V3Se2 in I4/mmm by r2SCAN+D3(BJ) => mean density of states in a window of roughly ±0.2 eV centred on E$_{F}$ 0.622 states/eV per atom, Hill shear modulus 47.07 GPa, isotropic Young's modulus in the Voigt–Reuss–Hill (VRH) scheme 118.0 GPa, C11 284.0 GPa, C12 77.83 GPa, C13 18.10 GPa
AlCo$_{2}$FeC in P4/mmm, +2% (100) biaxial strain by PBEsol => mean density of states in a window of roughly ±0.2 eV centred on E$_{F}$ 0.638 states/eV per atom, spin polarization near the Fermi level -29.67 %, largest atomic spin magnetic moment 0.541 μ_B, ΔE vs. the undeformed cell 13.39 meV atom⁻¹, average in-plane stress (σ$_{xx}$ + σ$_{yy}$)/2 (tensile > 0) 10.35 GPa